According to optB88-vdW//rev-vdW-DF2, Si₂H₆* + F* → SiH₃SiH₂* + HF* over Mo(110) at an F precoverage of 7.1 per nm² (1.12 nm² cell) (remark: the same calculation in rev-vdW-DF2 missed its lab check on clean surfaces' barriers; the layer rearranges into a higher form than its reference, and a lower one may exist; an adsorbate has partly split; an adsorbed state may be short-lived; it may split as it lands; the barrier may be far too high, as the path may not begin at the reactant's lowest pose) has an activation barrier from the separately adsorbed reactants of 2.52 eV.
At the rev-vdW-DF2 level, the reaction Rh(EtCp)(cod)* + H* → Rh(cod)* + EtCpH* on Rh(111) precovered with 10.2 H per nm² (1.57 nm² cell, EtCpH: 1-ethylcyclopentadiene, cod: 1,5-cyclooctadiene) (remark: this method missed its lab check on clean surfaces' barriers; the barrier may be too high, as the path starts above the reactants' lowest state; the path may rise further; a lower path may have been missed; only an estimate, as no saddle converged) shows an activation barrier from the separately adsorbed reactants of 1.21 eV.
According to r²SCAN+rVV10//rev-vdW-DF2, HCOOH* + Cl* → HCOO* + HCl* over Ru(0001) at an Cl precoverage of 5.9 per nm² (1.02 nm² cell) (remark: the same calculation in rev-vdW-DF2 missed its lab check on clean surfaces' barriers; the saddle is mainly another motion than the bond's breaking) has an activation barrier from the separately adsorbed reactants of 0.89 eV, a reverse activation barrier from the separately adsorbed products of 0.61 eV and an energy of the transition state less that on the clean surface, both relative to the gas of 0.70 eV.
According to optB88-vdW//rev-vdW-DF2, the step in which adsorbed CHCCCHCCHO and adsorbed O react to give adsorbed CHCCCHCCO and adsorbed OH on Ir(100) (remark: the same calculation in rev-vdW-DF2 missed its lab check; close to its periodic image, so may depend on the cell's size) has an activation barrier from the separately adsorbed reactants of 1.59 eV.